monoclinic HfO2 (P21/c), interstitial O next to interstitial O, charge +1, spin 1/2, about C1 symmetry, nucleus: O with 1 O at 1.37 Å and 3 Hf at 2.21 to 2.82 Å, part of the defect and with the most spin | DD-PBE0 on HSE06 geometries (remark: the sign means little, as η is near 1) | CQ(¹⁷O) 14.1 MHz
InGaZnO4 (P2/m), nearest-neighbor H_i–V_Ga pair, Ga and Zn ordered in rows, charge -1, spin 1/2, about C1 symmetry, nucleus: O with 2 Ga at 1.89 to 2.18 Å and 2 Zn at 1.98 to 1.99 Å, 2.55 Å from the atom with the most spin | HSE06 hybrid DFT (remark: this charge is never the stable one; the sign means little, as η is near 1) | CQ(¹⁷O) 2.94 MHz | EFG asymmetry (Vxx − Vyy)/Vzz 0.99
sapphire (Al2O3), Y_Al center, charge +1, spin 1/2, about C1 symmetry, nucleus: O with 3 Al at 1.88 to 1.99 Å, with the most spin | r²SCAN on HSE06 geometries | CQ(¹⁷O) -8.93 MHz | net unpaired spin inside the atomic Voronoi polyhedron 0.547 electrons
wurtzite ZnO (P63mc), F on O's site next to a vacancy of Zn, charge +1, spin 1, about Cs symmetry, nucleus: O with 4 Zn at 1.95 to 1.98 Å, 3.02 Å from the atom with the most spin, mean of 2 alike | r²SCAN on HSE06 geometries | CQ(¹⁷O) -0.67 MHz | net unpaired spin inside the atomic Voronoi polyhedron 0.045 electrons
m-ZrO2, C_i center, charge +1, spin 1/2, about C1 symmetry, nucleus: O with 1 C at 1.40 Å and 3 Zr at 2.18 to 2.35 Å, 1.4 Å from the atom with the most spin | r²SCAN on HSE06 geometries (remark: this charge is never the stable one) | CQ(¹⁷O) -6.66 MHz | net unpaired spin inside the atomic Voronoi polyhedron 0.085 electrons
rutile SnO2, V_O center, charge +1, spin 1/2, about C2v symmetry, nucleus: O with 3 Sn at 2.05 to 2.12 Å, 2.05 Å from the atom with the most spin | r²SCAN on HSE06 geometries | CQ(¹⁷O) 7.59 MHz | net unpaired spin inside the atomic Voronoi polyhedron 0.078 electrons
monoclinic Ga2O3, nearest-neighbor V_O–N_O pair, charge +2, spin 1/2, on the O site with 4 Ga at a mean 2.01 Å and the O site with 3 Ga at a mean 1.87 Å, about C1 symmetry, nucleus: O with 3 Ga at 1.84 to 1.96 Å, 2.96 Å from the atom with the most spin | r²SCAN on HSE06 geometries | CQ(¹⁷O) 5.93 MHz | net unpaired spin inside the atomic Voronoi polyhedron 0.028 electrons
anatase TiO2 (I41/amd), vacancy of O next to a vacancy of Ti, charge -1, spin 1/2, about Cs symmetry, nucleus: O with 3 Ti at 1.94 to 1.98 Å, 2.65 Å from the atom with the most spin, mean of 2 alike | r²SCAN on HSE06 geometries (remark: this charge is never the stable one) | CQ(¹⁷O) -1.02 MHz | net unpaired spin inside the atomic Voronoi polyhedron 0.050 electrons
α-quartz SiO2, nearest-neighbor H_i–F_O pair, charge +1, spin 1/2, about C1 symmetry, nucleus: O with 2 Si at 1.61 to 1.62 Å, 2.48 Å from the atom with the most spin | r²SCAN on HSE06 geometries (remark: this charge is never the stable one) | CQ(¹⁷O) -5.09 MHz | net unpaired spin inside the atomic Voronoi polyhedron 0.016 electrons
sinoite (Si2N2O), Zn_Si center, charge +1, spin 3/2, about C1 symmetry, nucleus: O with 2 Si at 1.61 to 1.64 Å, 3.57 Å from the atom with the most spin | r²SCAN on HSE06 geometries (remark: not fully relaxed) | CQ(¹⁷O) -4.74 MHz | net unpaired spin inside the atomic Voronoi polyhedron 0.028 electrons
ordered Hf0.5Zr0.5O2 (Pc), La_Zr center, polar orthorhombic phase, Hf and Zr in alternate (001) planes, charge 0, spin 1/2, about C1 symmetry, nucleus: O with 2 Zr at 2.03 to 2.18 Å and 1 Hf at 2.13 Å, 4.56 Å from the atom with the most spin | r²SCAN on HSE06 geometries (remark: a lower, rearranged state exists) | CQ(¹⁷O) 1.20 MHz | net unpaired spin inside the atomic Voronoi polyhedron 0.023 electrons
HfSiO4 (I41/amd), vacancy of O next to interstitial H, charge -2, spin 1/2, about C1 symmetry, nucleus: O with 1 Si at 1.72 Å and 2 Hf at 2.09 to 2.21 Å, 3.79 Å from the atom with the most spin | DD-PBE0 on HSE06 geometries (remark: the sign means little, as η is near 1) | CQ(¹⁷O) 2.82 MHz
tetragonal SrTiO3 (I4/mcm), Al_Ti center, charge +1, spin 1, about C1 symmetry, nucleus: O with 1 Al at 1.94 Å, 1 Ti at 2.15 Å and 3 Sr at 2.75 to 2.82 Å, with the most spin, mean of 2 alike | r²SCAN on HSE06 geometries (remark: some of the distortion may be the host's own) | CQ(¹⁷O) -9.70 MHz | net unpaired spin inside the atomic Voronoi polyhedron 0.566 electrons
MgO (Fm-3m), nearest-neighbor V_O–V_Mg pair, charge -1, spin 1/2, about C4v symmetry, nucleus: O with 6 Mg at 2.09 to 2.11 Å, 6.33 Å from the atom with the most spin, mean of 4 alike | r²SCAN on HSE06 geometries | CQ(¹⁷O) 0.10 MHz | net unpaired spin inside the atomic Voronoi polyhedron 0.001 electrons
4H-SiC (P63mc), nearest-neighbor O_i–C_i pair, 4H polytype, charge +1, spin 1/2, about Cs symmetry, nucleus: O with 1 C at 1.46 Å and 2 Si at 1.67 to 1.74 Å, part of the defect, 2.18 Å from the atom with the most spin | r²SCAN on HSE06 geometries | CQ(¹⁷O) 7.13 MHz | net unpaired spin inside the atomic Voronoi polyhedron 0.004 electrons